Computed values

vacuum-separated HfO2 (211) slab containing 5 cation planes and constructed from the antipolar orthorhombic structure (space group Pbca), orientation referred to a 10.0 Å × 5.2 Å × 5.0 Å cell, in-plane strain εxx = εyy = -3%, uncovered faces by r2SCAN+rVV10 (remark: not checked against measurements) -> in-plane stress along the 7.04 Å cell edge in the bulk crystal at the same strain (tensile positive) -15.25 GPa, σ22 for bulk material strained to match the film (axis 2 in-plane and perpendicular to the 7.04 Å cell edge, tension positive) -15.60 GPa, absolute in-plane shear stress of the equally strained bulk along the 7.04 Å lattice vector 1.35 GPa, surface stress σs parallel to the 7.04 Å side of the cell (+ tensile, − compressive) 5.03 N/m, in-plane surface stress normal to the 7.04 Å lattice vector (positive = tensile) 4.93 N/m, absolute value of the shear surface stress τxy with x parallel to the 7.04 Å lattice vector 0.43 N/m